Computed values

formula  space group  case  method  remark  result
KCaNi4P4  P4/mmm  -  DFT (r2SCAN)  -  volume 16.3 Å^3/atom
F2N4Y4Zr  P-3m1  -  r²SCAN+rVV10  -  formation energy per atom -2.56 eV per atom
(010)-oriented MnMo2O12Sc2 surface  Pbcn  -  DFT (r2SCAN)  perhaps lowered by a distortion  surface energy per unit area 0.44 J/m^2
(0001)-oriented C5Ta8 surface  P6_3mc  -  DFT (r2SCAN)  -  surface energy per unit area 2.87 J/m^2
Fe3MnN4  P-4m2  transition: Curie  r²SCAN disordered spins  -  Curie temperature T_C in the mean-field approximation from the spin-disordered state 1363 K
InSiSe3  P-31m  -  DD-r²SCANH with spin-orbit coupling  -  calculated bandgap energy 1.89 eV
Ba8O9  I4/mmm  -  DFT (r2SCAN)  -  bulk modulus 74 GPa
Fe2Pt  P4/mmm  -  DFT (r2SCAN)  -  bulk modulus 199 GPa
AlAs8Na9Ti3  P1  -  hybrid DFT (HSE06)  -  calculated bandgap energy 0.90 eV
AgAs2In3S2  P-4m2  -  r²SCAN+rVV10  -  formation energy per atom -0.43 eV per atom
In3Ir5PtS4Sn  P2  -  hybrid DFT (HSE06)  -  volume 18.1 Å^3/atom
Nd2Ni12As7  P-6  -  DFT (r2SCAN)  4f moments left out  magnetic moment 0.00 μ_B/atom